1. LiYS2 (space group P-3m1): sX-LDA calculated band gap 2.35 eV